Calculated properties

ordered Ba$_{0.5}$Sr$_{0.5}$Sn$_{0.5}$Ge$_{0.5}$N$_{2}$ in I$\bar{4}$, #82 / HSE06 / electron band mass 0.29 m0
SrAg$_{2}$Te$_{2}$ in P$\bar{3}$m1, #164, (10$\bar{1}$1) face, 10.6 Å thick / LDA / VBM depth below vacuum 4.40 eV
BiAsSe3 in R3m, sheet, 3 layers / HSE06 / computed energy gap 0.86 eV
YCuO3 in Pbcm, Hg substituting for Cu, 1 in 8 / r2SCAN / net spin magnetic moment per cell 1 μ_B / maximum local spin moment 0.221 μ_B
Ta$_{3}$Ru$_{4}$Al in R$\bar{3}$m, #166, (11$\bar{2}$0) face, 4.4 Å thick / HSE06 / electronic density of states near the Fermi level (within about 0.2 eV) 0.455 states/eV per atom
SrPt$_{2}$SnAs in P2$_{1}$/m, #11, (100) face, 9.1 Å thick / HSE06 (remark: doubtful: it includes the strain energy of another functional's geometry) / γ$_{surf}$ 0.74 J/m2
Co3PtCu8Al2 in Pm / PBEsol / average volume per atom 11.9 Å^3/atom
NiCu$_{2}$Zn$_{3}$ in P$\bar{3}$m1, #164, Cu-site Ag (site 3 of 3), site fraction 1/12 / PBEsol / energy of substitution 0.36 eV
Sr2CN2ClBr in Cm, I substituting for Cl, 1 in 6 / HSE06 / lattice constant a 9.835 angstrom / b-axis lattice constant 4.328 angstrom / cell parameter along the c axis 7.556 angstrom / mean dopant–neighbour distance over the 14 closest atoms 3.573 angstrom / volumetric strain based on volume per atom 1.954 %
CuAg$_{3}$Cd$_{2}$Ge$_{2}$S$_{4}$Se$_{4}$ in C2, #5 / r2SCAN / electron band mass 0.09 m0
TiTaCo$_{3}$Cu in R3m, #160, Ti-site W, site fraction 1/4 / optB86b-vdW / electronic density of states near the Fermi level (within about 0.4 eV) 1.327 states/eV per atom
ordered WS$_{1.5}$Te$_{0.5}$ in P2/m, #10, nanosheet, 2-layer-thick film / r2SCAN+D3(BJ)-ATM+SOC / cleavage energy 0.34 J/m2
Ta$_{4}$MoSi$_{3}$C$_{8}$ in P3m1, #156, neutral C vacancy (site 4 of 8), 48-atom host supercell, chemical potentials taken from the elemental phases / PET-OMat-S (machine-learned potential) / formation energy 0.96 eV
CoCrP$_{2}$ in P2$_{1}$/m, #11, (001) face, 11.6 Å thick / r2SCAN / ⟨d$_{NN}$⟩ 2.224 angstrom / separation of the film's two opposite outermost atomic planes 10.72 angstrom / minimum nearest-neighbour distance 2.147 angstrom
Cs$_{3}$CoH$_{6}$ in Fm$\bar{3}$m, #225 / r2SCAN / computed smallest valence-to-conduction band gap at the same k-point 2.136 eV
Pd$_{3}$In$_{2}$Sb in Cmcm, #63 / r2SCAN+SOC / computed energy gap 0.00 eV
ScNbC$_{2}$ in P6$_{3}$/mmc, #194, (11$\bar{2}$0) face, 6.4 Å thick / HSE03 (remark: doubtful: it includes the strain energy of another functional's geometry) / γ$_{surf}$ 2.65 J/m2
Ti$_{8}$C$_{4}$N in R$\bar{3}$m, #166, Ti-site W (4-fold site), site fraction 1/16 / HSE06 / electronic density of states near the Fermi level (within about 0.4 eV) 0.348 states/eV per atom
In4Ga2Se5S in P3m1, neutral In vacancy (site 2 of 4), 36-atom cell / SCAN+rVV10 / net spin magnetic moment per cell 1 μ_B / maximum local spin moment 0.177 μ_B
Hf$_{4}$C$_{3}$ in R$\bar{3}$m, #166, (10$\bar{1}$1) face, 5.6 Å thick / r2SCAN / electronic density of states near the Fermi level (within about 0.2 eV) 0.636 states/eV per atom
Zr$_{3}$VIn$_{2}$C$_{2}$ in P3m1, #156, C-site B (next to 3 V and 3 Zr), site fraction 1/8 / HISS (remark: doubtful: the cells may be in different spin or electronic states, so their differences needn't come from the stated change) / electronic density of states near the Fermi level (within about 0.4 eV) 0.228 states/eV per atom / net spin magnetic moment per cell 3.848 μ_B
2H beta-gallium(II) selenide, Ga-site Li, site fraction 1/16 / HSE06+D3(BJ) (remark: doubtful: the step to a band edge, which was taken from another method's bands, may not hold here) / computed energy gap between occupied and unoccupied states 0.421 eV
CuAu-type LiBi / vdW-DF-C09 / electronic density of states near the Fermi level (within about 0.2 eV) 0.330 states/eV per atom / average band velocity magnitude at E$_{F}$ 13.52 10⁵ m/s
titanium ditelluride in P6$_{3}$mc, #186, Te-site Bi (site 1 of 2), site fraction 1/16 / rev-vdW-DF2 (remark: doubtful: it includes the strain energy of another functional's geometry) / energy of substitution 1.23 eV